DFT results

Ag2MgSnS4 in P-42m
functional: HSE06
N_v*K* (electrons, HSE06): 1
m_e* (HSE06, lightest direction): 0.23 m0
maximum eigenvalue of the electron effective mass tensor at the HSE06 level: 0.27 m0
min[E_CB2(k) − E_CB1(k)] for k near the CBM (HSE06): 1.83 eV
assured electron complexity factor (HSE06): 0.9
assured electron density-of-states effective mass (HSE06): 0.23 m0

La3AgGeS7 in P63
functional: HSE06
N_v*K* (electrons, HSE06): 2
m_e* (HSE06, lightest direction): 0.60 m0
maximum eigenvalue of the electron effective mass tensor at the HSE06 level: 1.43 m0
min[E_CB2(k) − E_CB1(k)] for k near the CBM (HSE06): 0.37 eV
assured electron complexity factor (HSE06): 2
assured electron density-of-states effective mass (HSE06): 1.57 m0

K2CuVS4 in Fddd
functional: HSE06
N_v*K* (electrons, HSE06): 1.8
m_e* (HSE06, lightest direction): 1.75 m0
maximum eigenvalue of the electron effective mass tensor at the HSE06 level: 17.52 m0
min[E_CB2(k) − E_CB1(k)] for k near the CBM (HSE06): 0.00 eV
assured electron complexity factor (HSE06): 1.8
assured electron density-of-states effective mass (HSE06): 4.58 m0

Ba2VN3 in Cmce
functional: HSE06
N_v*K* (electrons, HSE06): 1.6
m_e* (HSE06, lightest direction): 0.32 m0
maximum eigenvalue of the electron effective mass tensor at the HSE06 level: 2.64 m0
min[E_CB2(k) − E_CB1(k)] for k near the CBM (HSE06): 0.10 eV
assured electron complexity factor (HSE06): 1.6
assured electron density-of-states effective mass (HSE06): 0.95 m0